Compound  Space group  Functional  Shear modulus G [GPa]  Young's modulus (Y) [GPa]
CrZr$_2$O$_6$  #2  r²SCAN+U  109  281
Bi$_3$Cd$_5$O$_{12}$  #189  r2SCAN meta-GGA  42  114
SrMg$_4$Ag$_2$  #136  r²SCAN+rVV10  21  54
Ti5ON4  Immm  r2SCAN meta-GGA  174  432
Sc$_2$Zr$_5$O$_{13}$  #146  DFT (PBEsol)  95  248
CoHF$_3$  #14  r²SCAN+rVV10  28  73
Y5AsSe4  Immm  r²SCAN+rVV10  43  112
GdIr  #63  r2SCAN meta-GGA  35  96